r2SCAN on HSE06 geometries run on 4H-SiC (P63mc), Ag on Si's site, 4H polytype, charge +1, spin 1, on the hexagonal site of Si, about C1 symmetry, nucleus: Si with 4 C at 1.85 to 1.88 Å, 1.85 Å from the atom with the most spin finished: net spin within the atom's Voronoi cell = 0.007 electrons
DD-PBE0 on HSE06 geometries run on monoclinic ZrO2, Nb_{Zr}–Sc_{Zr} center, charge -1, spin 1/2, about C1 symmetry, nucleus: Nb with 7 O at 1.96 to 2.31 Å, part of the defect and with the most spin finished: net spin within the atom's Voronoi cell = 0.758 electrons